Simulation summary

Task: estimate the HSE06 result for a Si vacancy (V_Si) near the interface of SiO₂ with the polar basal faces of 4H-SiC (interface 2: SiO₂ on C-face 4H-SiC(000-1), depth in SiC: 6.4 Å, nearest neighbors of site: 4 C) (remark: one site in one model; a metastable level; the defect moves or rebonds away from this site; a broken-symmetry spin state; this method missed its lab check).
Answer: trap energy E_T − E_V for the 0/-1 transition, with respect to the a-SiO₂ valence band 4.54 eV and conduction band minimum of amorphous SiO₂ minus the (0/-1) charge transition level 2.93 eV

Task: estimate the HSE06 result for oxygen vacancy near the a-Al₂O₃/a-SiO₂ interface (a-SiO₂ side, 5.9 Å from interface 2, site with 2 Si nearest neighbors) (remark: one site in one model; a metastable level; not converged with the cell's size; this method missed its lab check).
Answer: trap energy E_T − E_V for the +1/0 transition, with respect to the a-SiO₂ valence band 1.26 eV and conduction band minimum of amorphous SiO₂ minus the (+1/0) charge transition level 6.21 eV

Q: What does HSE06 give for oxygen vacancy near the SiO₂/GaN(1-100) interface (a-SiO₂ side, 1.4 Å from interface 2, site with 2 Si nearest neighbors) (remark: one site in one model; a metastable level; this method missed its lab check)?
A: The trap energy E_T − E_V for the +1/0 transition, with respect to the a-SiO₂ valence band is 2.39 eV and the conduction band minimum of amorphous SiO₂ minus the (+1/0) charge transition level is 5.08 eV.

Q: What does HSE06 give for a regular Si-Si bond near the interface of SiO2 on Si(001) (model 2) (1.9 Å into the Si from interface 1, at a site bonded to 2 O + 2 Si) (remark: one site in one model; one charge is only metastable; this method missed its lab check)?
A: The trap energy E_T − E_V for the +2/0 transition, with respect to the a-SiO₂ valence band is 3.01 eV, the conduction band minimum of amorphous SiO₂ minus the (+2/0) charge transition level is 4.46 eV, the energy of the +1/0 charge transition level above the valence-band maximum of silicon is -1.34 eV, the E_CBM(Si) − ε(+1/0) is 2.46 eV, the trap energy E_T − E_V for the +1/0 transition, with respect to the a-SiO₂ valence band is 2.42 eV and the conduction band minimum of amorphous SiO₂ minus the (+1/0) charge transition level is 5.05 eV.